Calculated properties

crystal  system  theory  remark  result
non-crystalline Ga-Zn oxide of metal composition Ga:Zn = 1:2  Zn atom (bonded to 4 O; 2.84 Å from the defect) at an O vacancy (charge +2; the missing O was bonded to 4 Zn; nearest metals Zn at 2.4 Å, Zn at 2.5 Å, Zn at 2.7 Å, Zn at 2.8 Å and Zn at 3.2 Å)  HSE06 on r2SCAN geometries  such values missed their lab check; a learned potential made the glass  C_Q(⁶⁷Zn) 23.8 MHz
amorphous In-Ga-Zn-O (In:Ga:Zn = 2:1:3)  Zn atom (bonded to 4 O; 3.53 Å from the defect) (the higher in coupling of 2 such) at an O vacancy (charge 0; the missing O was bonded to 3 In; nearest metals In at 1.9 Å, In at 2.0 Å, In at 2.6 Å, Ga at 2.7 Å and Ga at 3.2 Å)  HSE06 on r2SCAN geometries  such values missed their lab check; a learned potential made the glass; the sign means little, as η is near 1  C_Q(⁶⁷Zn) 26.1 MHz
non-crystalline Ga-Zn oxide of metal composition Ga:Zn = 1:1  Zn atom (bonded to 4 O; 3.24 Å from the defect) at an O vacancy holding one H (charge +1; as H on metal; the missing O was bonded to 3 Ga; nearest metals Ga at 1.9 Å, Ga at 2.4 Å, Ga at 2.8 Å, Zn at 2.9 Å and Zn at 3.4 Å)  HSE06 on r2SCAN geometries  such values missed their lab check; a learned potential made the glass  C_Q(⁶⁷Zn) 29.4 MHz
amorphous InGaZnO4 of low density (5.24 g/cm³)  Zn atom (with a share of the trapped electrons; neighbours O at 1.94, 1.97 and 2.12 Å; nearest metal Ga at 2.47 Å; 1.73 Å from the defect) at an O vacancy holding one H (charge -1; as H on metal; the missing O was bonded to 1 In, 1 Ga and 1 Zn; nearest metals Ga at 1.5 Å, Zn at 1.7 Å, In at 2.3 Å, Zn at 3.0 Å and Zn at 3.3 Å)  HSE06 on r2SCAN geometries  such values missed their lab check; a learned potential made the glass; it may ionize in a larger cell; metals trap two of the electrons, and in HSE06 such forms are almost never as stable as charge +1  C_Q(⁶⁷Zn) -19.9 MHz; electric field gradient asymmetry parameter 0.74
amorphous In-Ga-Zn-O (In:Ga:Zn = 1:3:2)  Zn atom (bonded to 4 O at 1.97 to 2.19 Å), quenched structure 8, no defects  LAK on r2SCAN geometries  such values missed their lab check; a learned potential made the glass  C_Q(⁶⁷Zn) 25.2 MHz
non-crystalline Ga-Zn oxide of metal composition Ga:Zn = 5:1  Zn atom (bonded to 5 O at 2.01 to 2.17 Å), quenched structure 4, no defects  LAK on r2SCAN geometries  such values missed their lab check; a learned potential made the glass  C_Q(⁶⁷Zn) 15.2 MHz
amorphous In-Ga-Zn-O (In:Ga:Zn = 2:1:2)  Zn atom (bonded to 4 O; 3.97 Å from the defect) at an O vacancy (charge +2; the missing O was bonded to 1 In, 1 Ga and 1 Zn; nearest metals Zn at 2.7 Å, Zn at 2.7 Å, Ga at 2.8 Å, In at 3.1 Å and Ga at 3.6 Å)  HSE06 on r2SCAN geometries  such values missed their lab check; a learned potential made the glass; includes a lasting rearrangement of the glass  C_Q(⁶⁷Zn) -14.0 MHz
non-crystalline In-Zn oxide of metal composition In:Zn = 2:1  Zn atom (bonded to 4 O; 3.58 Å from the defect) at an O vacancy with one H 2.5 Å away (charge -1; as H on metal; the missing O was bonded to 4 In; the metals nearest to the vacant site are In at 1.6 Å, In at 1.9 Å, In at 2.4 Å, In at 2.6 Å and Zn at 3.6 Å)  r²SCAN  such values missed their lab check; a learned potential made the glass; it may ionize in a larger cell; metals trap two of the electrons, and in HSE06 such forms are almost never as stable as charge +1  C_Q(⁶⁷Zn) 10.3 MHz; electric field gradient asymmetry parameter 0.63
amorphous In-Ga-Zn-O (In:Ga:Zn = 5:1:6)  Zn atom (bonded to 4 O; 3.50 Å from the defect) at an O vacancy with one H 2.5 Å away (charge -1; as H on metal; the missing O was bonded to 2 In and 2 Zn; the metals nearest to the vacant site are In at 1.6 Å, In at 1.9 Å, In at 2.5 Å, Zn at 2.5 Å and Zn at 2.8 Å)  HSE06 on r2SCAN geometries  such values missed their lab check; a learned potential made the glass; it may ionize in a larger cell; metals trap two of the electrons, and in HSE06 such forms are almost never as stable as charge +1; includes a lasting rearrangement of the glass; the sign means little, as η is near 1  C_Q(⁶⁷Zn) 10.8 MHz
non-crystalline In-Zn oxide of metal composition In:Zn = 1:3  Zn atom (bonded to 4 O; 3.43 Å from the defect) at an O vacancy with one H 3.7 Å away (charge -1; as H on metal; the missing O was bonded to 4 Zn; the metals nearest to the vacant site are Zn at 1.3 Å, Zn at 1.7 Å, Zn at 1.7 Å, Zn at 2.8 Å and In at 3.3 Å)  r²SCAN  such values missed their lab check; a learned potential made the glass; it may ionize in a larger cell; metals trap two of the electrons, and in HSE06 such forms are almost never as stable as charge +1; includes a lasting rearrangement of the glass  C_Q(⁶⁷Zn) 26.7 MHz; electric field gradient asymmetry parameter 0.22
amorphous Ga-Zn oxide (Ga:Zn = 1:5)  Zn atom (bonded to 4 O; 3.93 Å from the defect) at interstitial H (charge +1; as a hydroxyl; nearest metals Zn at 2.4 Å, Zn at 2.5 Å, Zn at 2.6 Å, Zn at 2.8 Å and Zn at 2.8 Å)  LAK on r2SCAN geometries  such values missed their lab check; a learned potential made the glass  C_Q(⁶⁷Zn) 23.2 MHz
amorphous In-Zn oxide (In:Zn = 1:5)  Zn atom (bonded to 4 O; 2.59 Å from the defect) at interstitial H (charge -1; as H on metal; nearest metals Zn at 1.7 Å, Zn at 1.7 Å, Zn at 2.1 Å, Zn at 2.6 Å and In at 3.1 Å)  r²SCAN  such values missed their lab check; a learned potential made the glass; usually not the lowest form at this charge  C_Q(⁶⁷Zn) 13.8 MHz; electric field gradient asymmetry parameter 0.09
non-crystalline In-Zn oxide of metal composition In:Zn = 1:1  Zn atom (bonded to 4 O; 2.88 Å from the defect) at an O vacancy (charge +2; the missing O was bonded to 2 In and 2 Zn; nearest metals In at 2.2 Å, Zn at 2.3 Å, Zn at 2.5 Å, In at 2.7 Å and Zn at 2.9 Å)  r²SCAN  such values missed their lab check; a learned potential made the glass; includes a lasting rearrangement of the glass  C_Q(⁶⁷Zn) 20.9 MHz; electric field gradient asymmetry parameter 0.07
amorphous In-Zn oxide (In:Zn = 1:2)  Zn atom (bonded to 4 O at 1.95 to 2.02 Å), defect-free, quenched sample 5  r2SCAN with semicore states  such values missed their lab check; a learned potential made the glass  C_Q(⁶⁷Zn) -12.1 MHz
amorphous In-Ga-Zn-O (In:Ga:Zn = 1:1:4)  Zn atom (bonded to 4 O at 1.93 to 1.98 Å), quenched structure 6, no defects  r2SCAN with semicore states  such values missed their lab check; a learned potential made the glass  C_Q(⁶⁷Zn) 12.2 MHz
amorphous In-Ga-Zn-O (In:Ga:Zn = 1:3:6)  Zn atom (bonded to 4 O; 3.96 Å from the defect) at interstitial H (charge -1; as H on metal; nearest metals Zn at 1.6 Å, Zn at 1.8 Å, Ga at 2.5 Å, Zn at 3.1 Å and Zn at 3.3 Å)  r²SCAN  such values missed their lab check; a learned potential made the glass; usually not the lowest form at this charge; the sign means little, as η is near 1  C_Q(⁶⁷Zn) -12.5 MHz; electric field gradient asymmetry parameter 0.96